tetragonal barium tin tetrafluoride, 2D slab, 1L by PBE0@PBE => ionisation energy 6.76 eV
KYF4 (potassium yttrium tetrafluoride) (R-3m, No. 166), (11-20) slab, thickness t = 10.1 Å by DFT-LDA => ionisation energy 7.95 eV